First-principles data

hexagonal As2 Ba1 Ca1 (P-6m2), holes; HSE06+SOC; thermoelectric power (TEP) at 300 K with doping of 1e+18 per cubic centimetre 433 μV/K; thermoelectric power (TEP) at 300 K with doping of 1e+19 per cubic centimetre 240 μV/K; thermoelectric power (TEP) at 300 K with doping of 1e+20 per cubic centimetre 89 μV/K; thermoelectric power (TEP) at 300 K with doping of 1e+21 per cubic centimetre 33 μV/K
monoclinic S4 Si1 Sn2 (P21/c), n-type carriers; r²SCAN+SOC; thermoelectric power (TEP) at 300 K with doping of 1e+18 per cubic centimetre -589 μV/K; thermoelectric power (TEP) at 300 K with doping of 1e+19 per cubic centimetre -392 μV/K; thermoelectric power (TEP) at 300 K with doping of 1e+20 per cubic centimetre -202 μV/K; thermoelectric power (TEP) at 300 K with doping of 1e+21 per cubic centimetre -59 μV/K
1T-zirconium disulfide (P-3m1), n-type carriers; HSE06+SOC; thermoelectric power (TEP) at 300 K with doping of 1e+18 per cubic centimetre -598 μV/K; thermoelectric power (TEP) at 300 K with doping of 1e+19 per cubic centimetre -401 μV/K; thermoelectric power (TEP) at 300 K with doping of 1e+20 per cubic centimetre -213 μV/K; thermoelectric power (TEP) at 300 K with doping of 1e+21 per cubic centimetre -82 μV/K
aeschynite-type calcium metatantalate, n-type carriers; HSE06+SOC; thermoelectric power (TEP) at 300 K with doping of 1e+18 per cubic centimetre -586 μV/K; thermoelectric power (TEP) at 300 K with doping of 1e+19 per cubic centimetre -389 μV/K; thermoelectric power (TEP) at 300 K with doping of 1e+20 per cubic centimetre -201 μV/K; thermoelectric power (TEP) at 300 K with doping of 1e+21 per cubic centimetre -72 μV/K
monoclinic Al4 O8 Si1 (C2/m), holes; r²SCAN+SOC (remark: The holes are so heavy that they may hop rather than move in bands, which the calculation assumes); thermoelectric power (TEP) at 300 K with doping of 1e+18 per cubic centimetre 711 μV/K; thermoelectric power (TEP) at 300 K with doping of 1e+19 per cubic centimetre 512 μV/K; thermoelectric power (TEP) at 300 K with doping of 1e+20 per cubic centimetre 315 μV/K; thermoelectric power (TEP) at 300 K with doping of 1e+21 per cubic centimetre 124 μV/K
tetragonal Al2 C1 S1 (I-42d), n-type carriers; r²SCAN+SOC; thermoelectric power (TEP) at 300 K with doping of 1e+18 per cubic centimetre -356 μV/K; thermoelectric power (TEP) at 300 K with doping of 1e+19 per cubic centimetre -171 μV/K; thermoelectric power (TEP) at 300 K with doping of 1e+20 per cubic centimetre -53 μV/K
monoclinic Bi1 S3 Y1 (P21/m), n-type carriers; HSE06+SOC; thermoelectric power (TEP) at 300 K with doping of 1e+18 per cubic centimetre -577 μV/K; thermoelectric power (TEP) at 300 K with doping of 1e+19 per cubic centimetre -380 μV/K; thermoelectric power (TEP) at 300 K with doping of 1e+20 per cubic centimetre -190 μV/K; thermoelectric power (TEP) at 300 K with doping of 1e+21 per cubic centimetre -48 μV/K
orthorhombic Cu2 Ge1 Se4 Sr1 (Ama2), holes; r²SCAN+SOC (remark: The undoped crystal's own electrons and holes change the coefficient by 10 μV/K or more up to 10¹⁹ per cm³ at 900 K, and the second set's often at heavier doping and lower temperature too. Those values hang on the gap, and on giving electrons and holes the same relaxation time. r2SCAN usually makes a gap too narrow. HSE06 gives these bands a gap of 1.70 eV); thermoelectric power (TEP) at 300 K with doping of 1e+18 per cubic centimetre 561 μV/K; thermoelectric power (TEP) at 300 K with doping of 1e+19 per cubic centimetre 364 μV/K; thermoelectric power (TEP) at 300 K with doping of 1e+20 per cubic centimetre 176 μV/K; thermoelectric power (TEP) at 300 K with doping of 1e+21 per cubic centimetre 57 μV/K